Computed values

Calculations on an isolated W adatom on Rh(111) under 3% biaxial compressive strain with DFT (PBEsol) yield a distance to the nearest Rh atom (at the easiest hop's saddle) of 2.26 Å, a height above the clean surface's outermost atom (at the easiest hop's saddle) of 1.75 Å, a Bader charge (at the easiest hop's saddle) of 0.72 e and a magnitude of its Hirshfeld spin moment (at the easiest hop's saddle) of 0.00 μB.